Computed values

| compound | case | theory | remark | result |
|---|---|---|---|---|
| F occupying the oxygen site in a-InGaZnO4 cooled from the melt at 3 K/ps | O site, original bond lengths 1.82 Å (Ga), 1.91 Å (Zn), 2.07 Å (In) | DD-PBE0 | a learned potential made the glass; not checked against measurements; one site in one model | reaction energy of filling the O vacancy (negative if favourable) (from ½F2, charge 0 when empty and +1 when filled, Fermi level at the conduction band minimum) -3.57 eV; reaction energy of filling the O vacancy (negative if favourable) (from ½F2, charge +2 when empty and +1 when filled, Fermi level at the conduction band minimum) -6.00 eV |
| Cl_O defect in a-Ga-Zn-O (Ga/Zn = 1/2) | where the host O had one 1.89 Å bond to Ga and three bonds to Zn of 1.96, 2.01 and 2.02 Å | HSE06 hybrid DFT | a learned potential made the glass; not checked against measurements; one site in one model | reaction energy of filling the O vacancy (negative if favourable) (from ½Cl2, charge 0 when empty and +1 when filled, Fermi level at the conduction band minimum) -1.84 eV; reaction energy of filling the O vacancy (negative if favourable) (from ½Cl2, charge +2 when empty and +1 when filled, Fermi level at the conduction band minimum) -2.38 eV |
| F on O's site in amorphous In-Ga-Zn oxide (In:Ga:Zn = 2:3:1) | at an O site originally bonded to Ga at 1.85 Å, Ga at 2.02 Å, In at 2.09 Å | DD-PBE0 | a learned potential made the glass; not checked against measurements; one site in one model | reaction energy of filling the O vacancy (negative if favourable) (from ½F2, charge 0 when empty and +1 when filled, Fermi level at the conduction band minimum) -4.11 eV; reaction energy of filling the O vacancy (negative if favourable) (from ½F2, charge +2 when empty and +1 when filled, Fermi level at the conduction band minimum) -4.62 eV |
| nitrogen substituting for oxygen in amorphous indium gallium zinc oxide (In:Ga:Zn = 2:1:1) | O site, original bond lengths 1.79 Å (Ga), 1.93 Å (Zn), 2.08 Å (In) | DD-PBE0 | a learned potential made the glass; not checked against measurements, and a related check on crystals missed; one site in one model | reaction energy of filling the O vacancy (negative if favourable) (from ½N2, charge 0 when empty and -1 when filled, Fermi level at the conduction band minimum) 0.63 eV; reaction energy of filling the O vacancy (negative if favourable) (from ½N2, charge +2 when empty and -1 when filled, Fermi level at the conduction band minimum) -0.40 eV |
| Cl on O's site in amorphous In-Ga oxide (In:Ga = 1:1) | at an O site originally bonded to Ga at 1.98 Å, Ga at 2.04 Å, In at 2.16 Å, In at 2.54 Å | HSE06 hybrid DFT | a learned potential made the glass; not checked against measurements; one site in one model | reaction energy of filling the O vacancy (negative if favourable) (from ½Cl2, charge 0 when empty and +1 when filled, Fermi level at the conduction band minimum) -2.35 eV; reaction energy of filling the O vacancy (negative if favourable) (from ½Cl2, charge +2 when empty and +1 when filled, Fermi level at the conduction band minimum) -2.54 eV |
| nitrogen substituting for oxygen in amorphous indium gallium zinc oxide (In:Ga:Zn = 10:1:1) | at an O site with original In–O bond lengths of 2.01, 2.12 and 2.14 Å | DD-PBE0 | a learned potential made the glass; not checked against measurements, and a related check on crystals missed; one site in one model | reaction energy of filling the O vacancy (negative if favourable) (from ½N2, charge 0 when empty and -1 when filled, Fermi level at the conduction band minimum) 1.51 eV; reaction energy of filling the O vacancy (negative if favourable) (from ½N2, charge +2 when empty and -1 when filled, Fermi level at the conduction band minimum) 0.62 eV |
| nitrogen substituting for oxygen in amorphous indium gallium zinc oxide (In:Ga:Zn = 3:1:1) | site mean | r2SCAN meta-GGA | a learned potential made the glass; not checked against measurements, and a related check on crystals missed | reaction energy of filling the O vacancy (negative if favourable) (from ½N2, charge 0 when empty and -1 when filled, Fermi level at the conduction band minimum) 0.81 eV |
| nitrogen substituting for oxygen in amorphous indium gallium zinc oxide (In:Ga:Zn = 3:2:1) | O site with bonds of 1.91 Å to Ga, 2.17 and 2.21 Å to In and 2.24 Å to Zn before substitution | DD-PBE0 | a learned potential made the glass; not checked against measurements, and a related check on crystals missed; one site in one model | reaction energy of filling the O vacancy (negative if favourable) (from ½N2, charge 0 when empty and -1 when filled, Fermi level at the conduction band minimum) -0.36 eV; reaction energy of filling the O vacancy (negative if favourable) (from ½N2, charge +2 when empty and -1 when filled, Fermi level at the conduction band minimum) -0.26 eV |
| N on O's site in amorphous In-Ga oxide (In:Ga = 3:1) | at an O site originally bonded to In at 2.14 Å, In at 2.19 Å, In at 2.28 Å | HSE06 (relaxed in HSE06) | a learned potential made the glass; not checked against measurements, and a related check on crystals missed; one site in one model | reaction energy of filling the O vacancy (negative if favourable) (from ½N2, charge 0 when empty and -1 when filled, Fermi level at the conduction band minimum) 0.90 eV; reaction energy of filling the O vacancy (negative if favourable) (from ½N2, charge +2 when empty and -1 when filled, Fermi level at the conduction band minimum) 1.15 eV |
| F on O's site in amorphous In-Ga-Zn oxide (In:Ga:Zn = 3:1:2) | at an O site originally bonded to In at 2.07 Å, In at 2.13 Å, In at 2.15 Å | HSE06 hybrid DFT | a learned potential made the glass; not checked against measurements; one site in one model | reaction energy of filling the O vacancy (negative if favourable) (from ½F2, charge 0 when empty and +1 when filled, Fermi level at the conduction band minimum) -5.18 eV; reaction energy of filling the O vacancy (negative if favourable) (from ½F2, charge +2 when empty and +1 when filled, Fermi level at the conduction band minimum) -4.15 eV |
| Cl_O defect in a-In-Zn-O (In/Zn = 1/2) | parent site O, CN = 3: Zn (1.88 Å), In (2.03 Å), In (2.05 Å) | DD-PBE0 | a learned potential made the glass; not checked against measurements; one site in one model; includes a lasting rearrangement of the glass | reaction energy of filling the O vacancy (negative if favourable) (from ½Cl2, charge 0 when empty and +1 when filled, Fermi level at the conduction band minimum) -1.01 eV; reaction energy of filling the O vacancy (negative if favourable) (from ½Cl2, charge +2 when empty and +1 when filled, Fermi level at the conduction band minimum) -2.67 eV |
| N on O's site in amorphous Ga2O3 | mean over sites | DD-PBE0 | a learned potential made the glass; not checked against measurements, and a related check on crystals missed | reaction energy of filling the O vacancy (negative if favourable) (from ½N2, charge 0 when empty and -1 when filled, Fermi level at the conduction band minimum) -1.38 eV; reaction energy of filling the O vacancy (negative if favourable) (from ½N2, charge +2 when empty and -1 when filled, Fermi level at the conduction band minimum) -4.05 eV |